DFT results

With LDA, we obtain for dicopper antimonide (P4/nmm, No. 129) a density of states within about 0.2 eV of the Fermi level of 0.317 states/eV per atom.
With PBE, we obtain for Y_Zr (site 3 of 3) in Hf3Zr2Sn (Pmm2, No. 25) (1 in 8) a density of states within about 0.4 eV of the Fermi level of 0.951 states/eV per atom.
With rev-vdW-DF2, we obtain for a neutral S vacancy in PtSSe (C2/m) (36-atom cell, from the pure elements) (remark: doubtful: it includes the strain energy of another functional's geometry) a defect formation energy of 2.45 eV.
With r2SCAN, we obtain for Nb2CAs MAX phase (P6_3/mmc, No. 194) a lattice constant a of 3.345 Å and a lattice constant c of 11.87 Å. In experiments on it, a = 3.31, c = 11.9 Å (MAX phase).
Calculations on a sheet of InGa2Sb3Te9 with LDA (remark: doubtful: the cell and its end members may not have kept one structure) yield an energy of mixing from InSbTe3 and GaSbTe3 as such sheets of 0.620 meV/atom.
With PBE, we obtain for NiAs-type chromium antimonide a lattice constant a of 4.022 Å, a lattice constant c of 5.879 Å, a density of 7.008 g/cm³, a mean distance to the nearest neighbour of 2.748 Å and a shortest distance between two atoms of 2.748 Å. Measurements on it find a = 4.115, c = 5.493 Å (NiAs type, 298 K) and a density of 7.11 g/cm³.
With MACE-MPA-0 (machine-learned potential), we obtain for neutral V_O (2-fold site) in bismuth antimonate (Cmmm, No. 65) (24-atom cell, from the pure elements) a defect formation energy of 2.57 eV.
Calculations on a two-dimensional crystal of BiSbTe3 (R3m, No. 160) (3 layers) with PBE0@PBE yield a calculated band gap of 0.96 eV.